compound & symmetry & case & method & remark & result \\
\hline
amorphous 1:4:1 indium-gallium-zinc oxide & - & In atom (neighbours O at 2.10, 2.10, 2.12, 2.14 and 2.17 Å; nearest metal Ga at 3.26 Å; 4.43 Å from the defect) at an O vacancy (charge +1; the missing O was bonded to 3 Ga and 1 Zn; nearest metals Ga at 1.7 Å, Ga at 2.0 Å, Ga at 2.4 Å, Zn at 2.6 Å and Ga at 3.6 Å) & LAK on r2SCAN geometries & a learned potential made the glass; this form is never the stable one in HSE06 & net s spin on the atom (in its PAW sphere) 0.003 electrons; net p spin on the atom (in its PAW sphere) 0.001 electrons; net d spin on the atom (in its PAW sphere) 0.001 electrons \\
surface dissociation step Al(CH$_{3}$)$_{2}$Cl$_{2}$* + * → Al(CH$_{3}$)$_{2}$Cl* + Cl* on Al/Co-terminated CoAl(110) & - & - & rev-vdW-DF2 & this method missed its lab check; a bond is so stretched that an adsorbate may be little more than its pieces; a pose with a barely broken bond is lower & activation barrier from the adsorbed reactant 0.26 eV \\
amorphous 1:3:2 indium-gallium-zinc oxide & - & Zn atom (bonded to 4 O; 3.50 Å from the defect) at an O vacancy (charge +2; the missing O was bonded to 1 In, 1 Ga and 1 Zn; nearest metals Zn at 2.4 Å, In at 2.9 Å, Ga at 3.2 Å, Ga at 3.3 Å and Ga at 3.4 Å) & DFT (r2SCAN) & not checked against measurements; a learned potential made the glass; without the cell's charged background, about 0.2 eV higher per unit of positive charge; with the core hole its sign may differ & initial-state Zn 1s binding-energy shift (relative to its element's mean in the defect-free film) 0.10 eV; initial-state Zn 1s binding-energy shift (relative to the same atom without the defect) 0.18 eV \\
InGaZnO$_{4}$ & P2/m & gallium-site iridium (IrGa), Ga and Zn ordered in rows, charge +1, spin 1/2, about Cs symmetry, nucleus: Ga with 5 O at 1.85 to 2.20 Å, 3.43 Å from the atom with the most spin, mean of 2 alike & hybrid DFT (HSE06) & the isotropic part lacks core polarization & isotropic ⁶⁹Ga hyperfine coupling a 93.5 MHz; axial ⁶⁹Ga hyperfine coupling b (A∥ = a + 2b) 6.12 MHz \\
bixbyite In2O3 & Ia-3 & Ni on In's site, on the In site with 6 O neighbours at a mean 2.18 Å, net spin 1 μB at charge 0 and 2 μB at charge -1 & DD-r2SCAN & - & transition level above valence band (0/-1) 1.60 eV; transition level below conduction band (0/-1) 1.92 eV \\
aqueous-phase Zr–O bond scission by HF + H$_{3}$O⁺ in the ZrO$_{2}$ model cluster Zr(OH)$_{2}$F-OZr(OH)$_{3}$ & - & 3 extra explicit H2O, [preassociated etchant] = 1 M, via initial coordination of the entering group to the metal & PBE0-D3(BJ)/SMD//B3LYP-D4 & this method missed its lab check; the change with temperature is unreliable; the metal has fewer neighbors than in many solids, so may react far more easily than its film; the metal may hold too few waters; ωB97M-V's barriers on metals are below measured ones; forms with a further bridge, which can be much lower, were left out & log10 of the Eyring rate per bond in s⁻¹ (80 °C, 1 mol/L of preassociated etchant) 5.1 \\
Mn substituting for Cu at the (211) twin boundary in θ-CuAl2 & - & solute concentration per unit boundary area: 1.36 nm⁻² & PBEsol + Landauer transport & the same calculation in r2SCAN missed its lab check on pure metals' clean boundaries; may include another fault beside the boundary; what a magnetic solute adds depends strongly on the functional; the functionals differ on the solute's moment; may not be converged & specific resistance of one spin channel alone (spin up) 1.92 fΩ m²; specific resistance of one spin channel alone (spin down) 2.04 fΩ m² \\
amorphous SiO2 with 4.1 OH per nm² & - & full inhibitor layer of octylphosphonic acid (bound by OctPO3H2 + OH* → PC8H18O3* + H2O), 1.45 nm² cell, 4.1 molecules per nm² & r2SCAN+rVV10 & one patch of a glass that a learned potential made; the slab has a lower form & mean length of the O-Si bonds to the surface 1.67 Å; mean Bader charge of a molecule's largest adsorbed fragment -0.85 e; change in the cell's dipole moment from the uninhibited surface (positive if its positive end points outward) 0.68 e Å \\
gas-phase reaction B(OtBu)3 → B(OtBu)2 + OtBu & - & - & a collision-limit estimate on CCSD(T)//PBE0-D3(BJ) & not checked against measurements & log10 of an upper bound on the high-pressure rate constant in s⁻¹ (200 °C) -40.6; log10 of an upper bound on the high-pressure rate constant in s⁻¹ (300 °C) -29.8; log10 of an upper bound on the high-pressure rate constant in s⁻¹ (400 °C) -22.1 \\
amorphous In-Ga-Zn oxide (In:Ga:Zn = 4:2:3) & - & O atom (bonded to 2 In and 2 Zn; 3.50 Å from the defect) at interstitial H (charge -1; as H on metal; nearest metals Zn at 1.7 Å, Zn at 1.8 Å, In at 2.4 Å, In at 3.2 Å and Ga at 3.2 Å) & DFT (r2SCAN) & not checked against measurements; a learned potential made the glass; usually not the lowest form at this charge; includes a lasting rearrangement of the glass; without the cell's charged background, about 0.2 eV higher per unit of positive charge; with the core hole its sign may differ & initial-state O 1s binding-energy shift (relative to its element's mean in the defect-free film) -0.06 eV; initial-state O 1s binding-energy shift (relative to the same atom without the defect) 0.04 eV \\
ferroelectric LiTaO3 & R3c & interstitial Ar & hybrid DFT (HSE06) & the carriers may be the host's own; a lower state may be missing; the guest may have taken a host atom's site; this method missed its lab check & highest stable charge 4 e; lowest stable charge 0.00 e \\
clean anatase TiO$_{2}$ (101) slab & - & reaction Ti* + 2 Al(CH3)3(g) → [2 Al in Ti's place, with 2 CH3 adsorbed]* + Ti(CH3)4(g) at a top Ti atom (originally bonded to 5 O), 1.55 nm^2 surface supercell & rev-vdW-DF2//r2SCAN+rVV10 & not checked against measurements; a state may be metastable & reaction energy of the conversion -0.97 eV \\
silylation channel of the gas-phase MoO$_{2}$Br$_{2}$ + SiH$_{2}$Cl$_{2}$ reaction leading to MoO$_{2}$(SiHCl$_{2}$)Br + HBr & - & - & PBE0-D3(BJ)//ωB97X-D3(BJ) & not checked against measurements; a species has a lower, rearranged form & reaction enthalpy at 298 K 114.3 kJ/mol \\
gas-phase dissociative electron attachment e⁻ + SiMe(NMe2)3 → SiMe(NMe2)2⁻ + NMe2 & - & - & PBE0-D3(BJ)//ωB97X-D3(BJ) & not checked against measurements & thermochemical threshold energy at 0 K 3.16 eV \\
superlattice of alternating (110) layers of perovskite SrTiO$_{3}$ and BaTiO$_{3}$ & - & 3 and 1 cation planes in turn, stress-free, space group Pm, pseudocubic axes a ≤ b, single domain at 0 K and fixed strain & DFT-PBEsol & the same calculation in r2SCAN+rVV10 missed its lab check; functionals disagree over twofold along one direction; functionals disagree on how polar it is; the cell is polar, so this may be a frozen ferroelectric's response; its symmetry isn't settled; omits the quantum motion that keeps real SrTiO3 non-polar & lowest principal static permittivity 92.5; middle principal static permittivity 174; highest principal static permittivity 308 \\
gaseous InClBr2 & - & name: dibromochloroindium & ωB97X-D3(BJ) & - & In-Cl distance 2.290 Å; In-Br distance (center to ligand) 2.414 Å; Br-In-Br angle 121 degrees; Br-In-Cl angle 119 degrees \\
elementary step CH$_{2}$CH$_{2}$OH* + * → CH$_{2}$CHOH* + H* on W(110) & - & - & optB88-vdW//rev-vdW-DF2 & the same calculation in rev-vdW-DF2 missed its lab check & activation barrier from the adsorbed reactant 0.50 eV \\
Co_1 on Rh(111) & - & not reacted with the substrate & DFT-PBEsol & the same calculation in r2SCAN+rVV10 missed its lab check & binding energy against the free atom (positive if bound) 4.40 eV \\
GaN & P6$_{3}$mc & WZ, [10$\bar{1}$0] compression, other σ$_{ij}$ = 0 & DFT (r2SCAN) & on a coarse k-mesh that may miss the band edges & band gap (at r2SCAN's highest stress) 1.75 eV \\
isolated slab with 5 metal-atom layers built from bulk P21/c HfO$_{2}$ in the (100) orientation & - & uncovered surfaces & r2SCAN+rVV10 & not checked against measurements & mean bond length in cation layer 1 (counted from the face with the higher vacuum level) 2.074 Å; mean bond length in cation layer 2 (counted from the face with the higher vacuum level) 2.121 Å; mean bond length in cation layer 3 (counted from the face with the higher vacuum level) 2.124 Å; mean bond length in cation layer 4 (counted from the face with the higher vacuum level) 2.140 Å; mean bond length in cation layer 5 (counted from the face with the higher vacuum level) 2.043 Å \\
elementary step CH$_{3}$N(C)CHCN(CH$_{2}$)CH$_{3}$* + * → CH$_{3}$N(C)CHCN(CH)CH$_{3}$* + H* on Co(0001) & - & - & RPBE//rev-vdW-DF2 & not checked against measurements & reaction energy (each species adsorbed separately) -0.26 eV \\
alpha-As$_{2}$Se$_{3}$ & - & titanium interstitial (Ti$_\text{i}$) & DD-RSH-CAM & a lower state may be missing; less sure for a partly filled d or f shell; this method missed its lab check & transition level above valence band (+3/+2) 0.35 eV; transition level below conduction band (+3/+2) 1.84 eV; transition level above valence band (+2/0) 1.29 eV; transition level below conduction band (+2/0) 0.89 eV \\
amorphous 2:3:1 indium-gallium-zinc oxide & - & O atom (neighbours Ga at 1.91 Å (which has 3 O), Zn at 1.99 Å (4 O), In at 2.09 Å (5 O), Zn at 2.10 Å (5 O); 2.51 Å from the defect) at an O vacancy (charge +1; the missing O was bonded to 1 In and 2 Ga; nearest metals Ga at 1.8 Å, Ga at 2.0 Å, In at 2.3 Å, Ga at 3.4 Å and Zn at 3.6 Å) & HSE06 on r2SCAN geometries & a learned potential made the glass; this form is never the stable one in HSE06 & net s spin on the atom (in its PAW sphere) 0.011 electrons; net p spin on the atom (in its PAW sphere) 0.063 electrons \\
YAG (Y$_{3}$Al$_{5}$O$_{12}$) & - & aluminum-site tantalum (TaAl), 16a site, CN = 6 (O), d$_{avg}$ = 1.92 Å & DFT (r2SCAN) & - & Bader charge of the Ta atom (defect charge +2) 3.08 e; Bader charge of the Ta atom (defect charge +1) 2.61 e; Bader charge of the Ta atom (defect charge -1) 1.98 e \\
the bcc Ta(110) / fcc Cu(111) junction & - & the lowest in energy of 3 small samples, listed from the bottom up, matched at 10:14 surface cells, strained by up to 1.6%, each crystal's close-packed rows turned from the last one's by 9°, with about 25% of the atoms exchanged at random between the two interfacial planes & RPBE & the same calculation in r2SCAN missed its lab check; the mixing is imposed, and needn't be stable & work of adhesion (between the lower Ta and the upper Cu, including the energy of unmixing) 2.32 J/m² \\
rutile GeO$_{2}$ & P4$_{2}$/mnm & germanium-site gallium adjacent to an oxygen vacancy defect (GaGe–VO), q = +1 & DFT (r2SCAN) & - & Bader charge of O (one atom 1.8 Å from the defect's centre) -1.27 e; Bader charge of O (mean over 2 atoms 2.1 Å from the defect's centre) -1.28 e; Bader charge of O (one atom 2.2 Å from the defect's centre) -1.29 e; Bader charge of Ge (one atom 2.5 Å from the defect's centre) 2.50 e; Bader charge of O (mean over 5 atoms 2.9 Å from the defect's centre) -1.28 e; Bader charge of Ge (one atom 2.9 Å from the defect's centre) 2.50 e \\
gaseous GeH3(vinyl) & - & name: vinylgermane & ωB97X-D3(BJ) & - & Hirshfeld charge on the Ge atom 0.29 e; Hirshfeld charge on each lone H on the central Ge -0.06 e; Hirshfeld charge on the vinyl ligand -0.11 e \\
gas-phase reaction Ti(C5Me5)(OtBu)3 → Ti(C5Me5)(OH)(OtBu)2 + Me2C=CH2 & - & - & PBE0-D3(BJ) & not checked against measurements & reaction enthalpy at 298 K 73.0 kJ/mol; reaction entropy at 298 K and 1 bar 198 J/(mol K) \\
SiH$_{4}$/β-Si$_{3}$N$_{4}$(10$\bar{1}$0) adsorption system with site densities of 4.5 per nm² for NH$_{2}$ and 4.5 per nm² for NH & - & intact molecule, surface coverage 0.76 nm^-2 & ωB97M-V//r2SCAN+rVV10 & not checked against measurements & adsorption energy (negative if bound) -0.33 eV \\
Pd$_{2}$Al & Pnma & r2SCAN-relaxed structure, b < a < c & DFT (r2SCAN) & - & product ρλ of resistivity and mean free path (constant mean free path, along a) 19.4 ×10⁻¹⁶ Ω m²; product ρλ of resistivity and mean free path (constant mean free path, along b) 11.2 ×10⁻¹⁶ Ω m²; product ρλ of resistivity and mean free path (constant mean free path, along c) 10.7 ×10⁻¹⁶ Ω m²; product ρλ of resistivity and mean free path (constant mean free path, from the conductivity's mean over directions) 12.8 ×10⁻¹⁶ Ω m² \\
O-covered Mo(110) (0.50 ML, threefold sites, 2×1) & - & Si atom (in C3H9Si; bonded to 3 C, and to O of the surface) of reacted SiMe3Cl (split into C3H9Si (on O) and Cl (on Mo)), coverage 0.89 × 10¹⁴ cm⁻² & r2SCAN+rVV10 & other products may be lower & shortest bond length Si-C 1.85 Å; longest bond length Si-C 1.86 Å; bond length Si-O (to the surface) 1.72 Å; height above the adsorbate-free surface's top heavy atom 2.0 Å \\
isolated Mo⁰–La⁰ atom pair & - & lowest electronic state found, head-on collision, vs. center-of-mass energy & scalar-relativistic PBE0 & not checked against measurements & distance of closest approach (at 1000 eV) 0.711 Å; distance of closest approach (at 3000 eV) 0.513 Å \\